Calculated properties

transition-state theory with Eckart tunneling on ωB97M-V//ωB97X-D3(BJ) gives the gas-phase protolysis Al(CH3)2Cl + HN(CH3)2 → Al(N(CH3)2)(CH3)Cl + CH4 (remark: this method missed its lab check on rates) a log10 of the high-pressure-limit rate constant (cm³ molecule⁻¹ s⁻¹) at 100 °C of -16.4, a log10 of the high-pressure-limit rate constant (cm³ molecule⁻¹ s⁻¹) at 200 °C of -16.1, a log10 of the high-pressure-limit rate constant (cm³ molecule⁻¹ s⁻¹) at 300 °C of -15.8 and a log10 of the high-pressure-limit rate constant (cm³ molecule⁻¹ s⁻¹) at 400 °C of -15.6.
DFT (r2SCAN) predicts that an O atom (bonded to 3 Ga; 2.79 Å from the defect) at an O vacancy holding one H (charge +1; as H on metal; the missing O was bonded to 3 Ga; nearest metals Ga at 1.9 Å, Ga at 2.1 Å, Ga at 2.4 Å, Ga at 3.4 Å and Ga at 3.6 Å) in amorphous indium-gallium oxide (1:5 In:Ga) (remark: not checked against measurements; a learned potential made the glass; includes a lasting rearrangement of the glass; without the cell's charged background, about 0.2 eV higher per unit of positive charge; with the core hole its sign may differ) has an initial-state O 1s binding energy relative to the average for oxygen in the defect-free film of -0.20 eV and an initial-state chemical shift of the O 1s XPS binding energy from the same atom's defect-free value of 0.00 eV.
r²SCAN molecular dynamics predicts that one impact of a neutral 25 eV Ar atom on bare α-quartz SiO2(0001), closed by siloxane bridges (incident along the normal, on a line that passes 1.66 Å from O at the top and 1.59 Å from O 0.2 Å below the top, slab at 0 K, depths below the host's highest atom, negative above it) (remark: one trajectory, not a mean) has an instantaneous projectile kinetic energy (t = 35.6 fs) of 10.89 eV, an instantaneous projectile kinetic energy (t = 44.5 fs) of 11.26 eV, an instantaneous projectile kinetic energy (t = 91 fs) of 2.77 eV, an instantaneous projectile kinetic energy (t = 222.3 fs) of 0.02 eV, an instantaneous projectile kinetic energy (t = 348.3 fs) of 0.02 eV and an instantaneous projectile kinetic energy (t = 516.3 fs) of 0.04 eV.
r²SCAN+rVV10 gives a freestanding (110)-oriented rutile TiO2 (P42/mnm) film 6 cation layers thick (2×1 lateral cell (38 Å²), no adsorbates, 1 substitutional Ge at Ti sites, dopants in the subsurface cation layer) (remark: not checked against measurements; the k-mesh can miss a band edge) an IP (surface near the dopants) of 7.59 eV, an ionization energy (IE) on the side opposite the dopants of 7.62 eV, an electron affinity of the surface near the dopants of 5.40 eV, an EA (far face) of 5.42 eV and a theoretical electronic band gap (counting any surface states) of 2.19 eV.
harmonic transition-state theory on rev-vdW-DF2 predicts that the elementary step Rh(CH2CHCH2)3* + O* ⟶ Rh(CH2CHCH2)2* + CH2CHCH2O* on O-precovered Rh(111) at 10.2 O per nm² (slab area 1.57 × 10⁻¹⁴ cm² per cell) (remark: this method missed its lab check on clean surfaces' barriers; an adsorbed state may be short-lived; only an estimate, as no saddle converged; may be too fast, as any rise to the separated fragments isn't counted) has a 200 °C forward rate constant per site at unit coverages, log10(k/s⁻¹) of 1.2, a 300 °C forward rate constant per site at unit coverages, log10(k/s⁻¹) of 3.4 and a 400 °C forward rate constant per site at unit coverages, log10(k/s⁻¹) of 4.9.
CCSD(T)//ωB97X-D3(BJ) predicts that the gas-phase DEA channel Mo(C4H6)(CO)2 + e⁻ → Mo(C4H6)(CO)⁻ + CO (ligand: butadiene) (remark: not checked against measurements; a ground state's spin is unsure) has a thermochemical onset at 0 K of 0.90 eV.
DD-PBE0 on HSE06 geometries predicts that the Ge_Y–Al_Y complex in cubic yttrium oxide (space group Ia-3, No. 206) (charge 0, spin 1/2, on the Y site with 6 O at a mean 2.28 Å and the Y site with 6 O at a mean 2.28 Å, about C1 symmetry, nucleus: O with 3 Y at 2.17 to 2.25 Å, 2.58 Å from the atom with the most spin) (remark: this charge is never the stable one) has an isotropic hyperfine parameter a for ¹⁷O of -41.8 MHz, a ¹⁷O dipolar hyperfine coupling T (A∥ = a_iso + 2T) of -9.93 MHz, a ¹⁷O quadrupolar coupling constant C_Q of -1.85 MHz and a site spin magnetisation (Voronoi-cell integration) of 0.074 electrons.
HSE06 on r²SCAN geometries predicts that an O atom (neighbours Ga at 1.87 Å (which has 5 O), Ga at 1.91 Å (3 O), Zn at 1.98 Å (4 O); 2.33 Å from the defect) at an O vacancy holding one H (charge 0; as H on metal; the missing O was bonded to 2 Ga and 2 Zn; nearest metals Ga at 1.7 Å, Ga at 1.9 Å, Zn at 2.2 Å, Zn at 2.4 Å and Zn at 3.5 Å) in amorphous gallium-zinc oxide (1:1 Ga:Zn) (remark: not checked against measurements; a learned potential made the glass; this form is never the stable one in HSE06) has an A_iso(¹⁷O) of -42.3 MHz, a smallest-magnitude ¹⁷O A-tensor principal component of -31.7 MHz, a principal ¹⁷O hyperfine coupling constant of intermediate magnitude of -31.8 MHz and a principal ¹⁷O hyperfine coupling constant of largest magnitude of -63.6 MHz.
DFT (PBEsol) predicts that the band of the antisymmetric C-H stretch of CH3 bonded to N (the higher in wavenumber of 2 such; 5 modes per cell) at the reacting site after the step O-H* + Hf(NMe2)4 → O-Hf(NMe2)3* + HNMe2 on AlN(10-10) with all Al on-top sites singly occupied by OH and all N on-top sites by H (computational cell 0.9 nm² in area) (remark: the product may have lower forms) has a mean bond distance of the stretching bonds of 1.106 Å.
DFT (r2SCAN) predicts that a Zn atom (bonded to 4 O; to 3 O without the defect; 3.81 Å from the defect) at interstitial H (charge -1; as a hydroxyl; nearest metals Ga at 2.3 Å, Zn at 2.6 Å, Ga at 2.6 Å, In at 2.8 Å and In at 2.8 Å) in a-InGaZnO (In:Ga:Zn = 2:1:3) (remark: such values missed their lab check; a learned potential made the glass; metals trap two of the electrons, and in HSE06 such forms are almost never as stable as charge +1; includes a lasting rearrangement of the glass) has an electric quadrupole interaction constant C_Q(⁶⁷Zn) of 25.3 MHz and a η (EFG) of 0.17.
PBEsol ΔSCF on r²SCAN+rVV10 geometries predicts that a surface Si atom (bonded to 2 Si, and to 2 O of the adsorbate; 0.4 Å above the adsorbate-free surface's top heavy atom) beside reacted acetylacetone (enol) (split into C5H7O2 (on Si) and H (on Si)) on unpassivated Si(111) surface in the 2×2 adatom–rest-atom structure (adsorbed at a surface density of 0.65 × 10¹⁴ per cm²) (remark: the real surface's full reconstruction is left out; other products may be lower) has a Si 2p3/2 BE (vs. E_vac of the adsorbate-free surface, one-point calibration to experiment) of 106.09 eV and a ΔBE(Si 2p3/2) vs. the substrate peak of 1.87 eV.
rev-vdW-DF2 gives the band of the umbrella of CH3 bonded to Ir (one mode per cell) at the reacting site before the step Me* + H* → CH4 (earlier: CH4 dissociates at a bond to H) on bare Ir(111) (1.0 nm² cell) (remark: not checked against measurements) a surface-normal component of the infrared intensity per cell of 0.1 km/mol.
r²SCAN with semicore states gives an O atom (bonded to 4 In at 2.13 to 2.32 Å) in amorphous In-Ga-Zn oxide (In:Ga:Zn = 4:1:1) (defect-free, quenched sample 7) (remark: such values missed their lab check; a learned potential made the glass) a ¹⁷O QCC (C_Q) of 2.27 MHz.
DFT (r2SCAN) gives interstitial rhodium diffusion in tungsten (space group Pm-3n, No. 223) a Bader atomic charge of rhodium in the transition-state configuration of -1.13 e, a transition-state rhodium magnetic moment of 0 μB, a V_rel (saddle point) of 21.1 Å3 and a nearest rhodium-tungsten distance at the transition state of 2.18 Å.
DFT (r2SCAN) predicts that a Ga atom (bonded to 4 O; 3.70 Å from the defect) at an O vacancy (charge 0; the missing O was bonded to 3 Ga; nearest metals Ga at 1.4 Å, Ga at 1.6 Å, Ga at 2.3 Å, In at 3.2 Å and In at 3.7 Å) in amorphous indium-gallium oxide (1:2 In:Ga) (remark: not checked against measurements; a learned potential made the glass; includes a lasting rearrangement of the glass; with the core hole its sign may differ) has an initial-state Ga 1s binding energy relative to the average for gallium in the defect-free film of 0.39 eV and an initial-state chemical shift of the Ga 1s XPS binding energy from the same atom's defect-free value of 0.01 eV.
harmonic transition-state theory on rev-vdW-DF2 predicts that the reaction SiH3CH3* → CH3* + SiH3* on Si-terminated CoSi2(111) precovered with 3.4 (EtCp) per nm² (slab area 1.49 × 10⁻¹⁴ cm² per cell) (remark: this method missed its lab check on clean surfaces' barriers; the layer has a lower arrangement that the search missed; only an estimate, as no saddle converged) has a decadic logarithm of the forward rate coefficient in s⁻¹ at 200 °C of -22.3, a decadic logarithm of the forward rate coefficient in s⁻¹ at 300 °C of -16.3, a decadic logarithm of the forward rate coefficient in s⁻¹ at 400 °C of -12.1 and a decadic logarithm of the reactive sticking coefficient at 300 °C in the absence of blocking by the layer of -28.7.
rev-vdW-DF2 predicts that the reaction cyclo[CH2CH2CH2CH2CH2]* → cyclo[CH2CH2CH2CH2CH]* + H* on Al-terminated D023-ZrAl3(110) (remark: this method missed its lab check) has a barrier height from the adsorbed reactant to the transition state of 1.28 eV and a TS energy vs. gas-phase reactant of 0.88 eV.
r²SCAN+rVV10 predicts that an O atom (bonded to C, and to Ga of the surface) of intact adsorbed HCOOH on clean (10-10)-oriented GaN surface (adsorbed at a surface density of 1.01 × 10¹⁴ per cm²) (remark: at best metastable, as a reacted form is lower) has an interatomic distance between bonded O and C atoms of 1.40 Å, a d(O–Ga_surf) of 1.86 Å and a height above the topmost non-hydrogen atom of the adsorbate-free surface of 1.7 Å.
rev-vdW-DF2 gives the reaction Ir(acac)(CO)* → Ir(acac)* + CO* on Si-terminated IrSi(011) (axes b < a < c) (acac: acetylacetonate) a breaking Ir-C bond distance at the TS of 3.33 Å, a total net Bader charge of the adsorbed species in the TS geometry of -2.21 e and a zero-point energy correction to the forward activation energy of -0.06 eV.
DFT (r2SCAN) gives a Zn atom (bonded to 4 O; 3.39 Å from the defect) at an O vacancy with one H 2.9 Å away (charge -1; as H on metal; the missing O was bonded to 1 Ga and 3 Zn; the metals nearest to the vacant site are Zn at 1.7 Å, Ga at 1.7 Å, Zn at 1.7 Å, Zn at 2.6 Å and Zn at 2.9 Å) in a-InGaZnO (In:Ga:Zn = 1:3:6) (remark: not checked against measurements; a learned potential made the glass; metals trap two of the electrons, and in HSE06 such forms are almost never as stable as charge +1; without the cell's charged background, about 0.2 eV higher per unit of positive charge; with the core hole its sign may differ) an initial-state Zn 1s binding energy relative to the average for zinc in the defect-free film of 0.02 eV and an initial-state chemical shift of the Zn 1s XPS binding energy from the same atom's defect-free value of -0.01 eV.
LAK on r²SCAN geometries gives a Ga atom (bonded to 4 O; 3.81 Å from the defect) at an O vacancy (charge +2; the missing O was bonded to 1 Ga and 2 Zn; nearest metals Zn at 2.1 Å, Zn at 2.1 Å, Ga at 2.5 Å, Zn at 2.9 Å and Zn at 3.3 Å) in amorphous Ga-Zn oxide (Ga:Zn = 1:2) (remark: such values missed their lab check; a learned potential made the glass; includes a lasting rearrangement of the glass) a ⁷¹Ga C_Q of 10.9 MHz.
RPBE//r²SCAN+rVV10 gives the etch step *RuOCl + *Cl → RuOCl2(g) (the Ru is an adatom, and takes Cl from the terrace) on Ru(10-10) with 6.5 Cl per nm² on its terrace (0.92 nm² cell) (remark: not checked against measurements; its electronic state is in doubt; r2SCAN+rVV10's magnetism here may be an artefact; the saddle may be that of another motion) an activation energy of 0.33 eV and an E_a,rev (from the adsorbed products) of 0.02 eV.
DFT (r2SCAN) predicts that an O atom (bonded to 4 Zn; 3.37 Å from the defect) at an O vacancy (charge +2; the missing O was bonded to 4 Zn; nearest metals Zn at 2.1 Å, Zn at 2.4 Å, Zn at 2.5 Å, Zn at 2.5 Å and Zn at 3.0 Å) in amorphous gallium-zinc oxide (1:5 Ga:Zn) (remark: not checked against measurements; a learned potential made the glass; without the cell's charged background, about 0.2 eV higher per unit of positive charge; with the core hole its sign may differ) has an initial-state O 1s binding energy relative to the average for oxygen in the defect-free film of 0.26 eV and an initial-state chemical shift of the O 1s XPS binding energy from the same atom's defect-free value of 0.18 eV.
DFT (r2SCAN) gives the 19 O atoms (those within 4 Å of the defect) at an O vacancy holding two H (charge 0; as two H on metals; the missing O was bonded to 3 Ga and 1 Zn; nearest metals Ga at 1.7 Å, Ga at 2.0 Å, Ga at 2.4 Å, Zn at 2.7 Å and Ga at 3.5 Å) in amorphous In-Ga-Zn oxide (In:Ga:Zn = 1:4:1) (remark: not checked against measurements; a learned potential made the glass) a mean O 1s ΔBE (initial state, same atoms, defective minus defect-free) of 0.01 eV.